Computed values

Task: estimate the WC result for Hg at the Zn position in WZnCd₂O₆ [P2₁/c] (1 of 4 replaced) (remark: doubtful: it includes the strain energy of another functional's geometry).
Answer: ΔE_sub 2.9 eV

Task: estimate the LDA result for Ti at the Nb position in 1T-NbTe₂ (1 of 9 replaced) (remark: doubtful: it includes the strain energy of another functional's geometry).
Answer: ΔE_sub -1.0 eV

Task: estimate the MACE-MPA-0 (machine-learned potential) result for P substituting for N (site 4 of 6) in ScGa2Al3N6 [P3m1] (1 in 18).
Answer: ΔE_sub 2.5 eV

Q: What does LDA give for Zn at the Cu position in Cu₃CsO₂ [P3̄m1] (1 of 18 replaced) (remark: doubtful: it includes the strain energy of another functional's geometry)?
A: The ΔE_sub is 0.9 eV.

Q: What does r2SCAN give for Au at the Zn position in ordered CaMg₀.₅Zn₀.₅Bi₂ [C2] (1 of 4 replaced)?
A: The ΔE_sub is -0.4 eV.

Q: What does HSE06 give for S at the Bi position in BiBaLi [P6₃/mmc] (1 of 8 replaced) (remark: doubtful: it includes the strain energy of another functional's geometry)?
A: The ΔE_sub is -0.4 eV.

Task: estimate the PBEsol result for Cl at the Se position (site 2 of 2) in ordered ZnSe₀.₅Te₀.₅ [Pmm2] (1 of 6 replaced).
Answer: ΔE_sub 1.1 eV

Task: estimate the r2SCAN+rVV10 result for Cd at the Al position (next to 6 Al, 4 Ni and 4 Ru) in Al₃NiRhRu [P4mm] (1 of 12 replaced).
Answer: ΔE_sub 2.4 eV

Task: estimate the SevenNet-0 (machine-learned potential) result for F at the O position in La₅B₂N₄O₂ [P1̄] (1 of 4 replaced).
Answer: ΔE_sub 0.3 eV

Q: What does HSE06 give for In at the Si position in Nb₄SiC₂ [Cmcm] (1 of 6 replaced)?
A: The ΔE_sub is 2.3 eV.

Task: estimate the r2SCAN+D3(BJ)+SOC result for As at the Sb position in ordered In₀.₂₅Ga₀.₇₅P₀.₇₅Sb₀.₂₅ [Pmm2] (1 of 4 replaced) (remark: doubtful: it includes the strain energy of another functional's geometry).
Answer: ΔE_sub -0.7 eV

Q: What does optB88-vdW give for Ga at the Si position (site 4 of 5) in Ta₃Si₅C₈ [Pm] (1 of 10 replaced) (remark: doubtful: it includes the strain energy of another functional's geometry)?
A: The ΔE_sub is 0.3 eV.

Q: What does MACE-MPA-0 (machine-learned potential) give for Mg at the Sc position in ordered Sc₀.₂₅In₀.₅Al₀.₂₅N [Amm2] (1 of 4 replaced)?
A: The ΔE_sub is 2.2 eV.

Task: estimate the PBEsol result for La substituting for Sr in SrHgPb [Cmc21] (1 in 8).
Answer: ΔE_sub 0.1 eV

Q: What does r2SCAN+rVV10 give for Zn at the Ru position in Al₂Ru [Fddd] (1 of 8 replaced)?
A: The ΔE_sub is 3.8 eV.

Task: estimate the vdW-DF3-opt1 result for Sb at the Bi position in PdBi₂ [Fm3̄m] (1 of 16 replaced) (remark: doubtful: it includes the strain energy of another functional's geometry).
Answer: ΔE_sub 0.0 eV

Q: What does PET-OMAD-S (machine-learned potential) give for As at the Se position in ordered Mg₀.₅Zn₀.₅Se₀.₂₅Te₀.₇₅ [Pm] (1 of 4 replaced)?
A: The ΔE_sub is 1.4 eV.

Q: What does PBEsol give for Mg at the Lu position in LuYLa₂O₆ [P2₁/c] (1 of 4 replaced)?
A: The ΔE_sub is 4.6 eV.

Task: estimate the MACE-MPA-0 (machine-learned potential) result for Cl at the N position (site 3 of 3) in Nb₂Ti₄CN₅ [C2/m] (1 of 15 replaced).
Answer: ΔE_sub 3.5 eV

Q: What does AM05 give for Se at the Ge position in Bi₂Ge₃O₉ [P6₃/m] (1 of 6 replaced) (remark: doubtful: it includes the strain energy of another functional's geometry)?
A: The ΔE_sub is 3.6 eV.

Task: estimate the r2SCAN result for Nb substituting for V in VAl4O7 [Cmcm] (1 in 4).
Answer: ΔE_sub 2.0 eV

Task: estimate the PBEsol result for Mo at the vanadium position in CrVB₂ [Amm2] (1 of 7 replaced).
Answer: ΔE_sub 1.0 eV

Task: estimate the r2SCAN+D3(BJ) result for V substituting for Mg (6-fold site) in Mg2TiO4 [P4122] (1 in 8).
Answer: ΔE_sub 1.3 eV

Q: What does r2SCAN give for Si substituting for As in chalcopyrite ZnSnAs2 [I-42d] (1 in 16)?
A: The ΔE_sub is 1.5 eV.

Q: What does PET-OMat-S (machine-learned potential) give for As at the Se position (site 2 of 2) in MoSeTe [Imm2] (1 of 8 replaced) (remark: doubtful: it includes the strain energy of another functional's geometry)?
A: The ΔE_sub is 1.1 eV.

Q: What does r2SCAN+D3(BJ)-ATM give for N at the S position (site 2 of 3) in TiZr₂S₆ [P3̄m1] (1 of 24 replaced) (remark: doubtful)?
A: The ΔE_sub is 1.9 eV.

Task: estimate the LDA result for Zn at the Si position in Sc₄SiAsS₂ [P2/m] (1 of 4 replaced) (remark: doubtful: it includes the strain energy of another functional's geometry).
Answer: ΔE_sub 1.2 eV

Task: estimate the PET-OMAD-S (machine-learned potential) result for Ag at the Pd position (site 3 of 3) in GaPd₄La₂As₃ [C222] (1 of 12 replaced).
Answer: ΔE_sub 1.3 eV

Task: estimate the PET-OMat-S (machine-learned potential) result for Cl at the S position in ordered ZnS₀.₂₅Se₀.₇₅ [P4̄3m] (1 of 4 replaced).
Answer: ΔE_sub 0.4 eV

Task: estimate the r2SCAN+rVV10 result for Bi substituting for W in WCrO4 [Cmmm] (1 in 4) (remark: not the ground state; doubtful: the cells may differ in a second way, such as a distortion that only some of them made, so their differences needn't come from the stated change).
Answer: ΔE_sub 3.3 eV

Task: estimate the LDA result for Zn substituting for Hg in HgWO4 [C2/c] (1 in 4) (remark: doubtful: it includes the strain energy of another functional's geometry).
Answer: ΔE_sub -1.8 eV

Q: What does HSE06 give for Ga at the Pb position (site 5 of 5) in Sn₂Pb₅Se₂Te₅ [Cm] (1 of 15 replaced) (remark: doubtful: it includes the strain energy of another functional's geometry)?
A: The ΔE_sub is 0.9 eV.